Calculated properties

r2SCAN+rVV10 run on a-La2Si2O7, reaction Si-O + H2S → Si-SH + H-O of one molecule with one Si-O bond, one 1.61 Å Si–O bond chosen for a low transition state, attacked Si bonded to 4 O, leaving O bonded to 1 Si and 2 La at 99° and 109° to the bond, in the product (remark: a learned potential made the glass; other bonds change too; the attacked bond doesn't fully break) finished: interatomic distance from the attacked Si center to the leaving-group O = 1.70 Å, Si(attacked)–S(molecule) distance = 2.35 Å, distance between the attacking molecule's sulfur and the transferring hydrogen = 2.72 Å, internuclear distance r from the migrating H to the leaving-group O = 0.99 Å
r2SCAN+rVV10 run on organosilicate glass (SiCOH) with CH3/Si = 1/3 (Si30C10O55H30 model), reaction Si-O + HBr → Si-Br + H-O of one molecule with one Si-O bond, at one 1.63 Å bond picked for a low product, with the attacked Si bonded to 3 O and 1 C, and the leaving O to 2 Si at an angle of 151° to the bond, with the molecule beside it, before it reacts (remark: the glass is a bond-switching model) finished: interatomic distance from the attacked Si center to the leaving-group O = 1.66 Å, Si(attacked)–Br(molecule) distance = 3.74 Å, distance between the attacking molecule's bromine and the transferring hydrogen = 1.44 Å, internuclear distance r from the migrating H to the leaving-group O = 1.88 Å